[r²SCAN] amorphous InGaZnO₄ generated with a cooling rate of 270 K/ps, Ga atom (bonded to 4 O at 1.83 to 1.96 Å), no defects, quench #3 (remark: such values missed their lab check; a learned potential made the glass): nuclear quadrupole coupling constant C_Q of ⁷¹Ga = 20.0 MHz, η (EFG) = 0.30